Formula, Case, Method, Magnitude of ν_imag [cm-1], Hirshfeld fragment charge (first reactant) [e], α minus β electron population on the first reactant's atoms
the transition state of the gas-phase abstraction Al(CH3CH(CH3)O)(CH3)2 + CH3 → Al(CH3C(CH3)O)(CH3)2 + CH4, doublet path, ωB97X-D3(BJ), 1354, 0.03, 0.44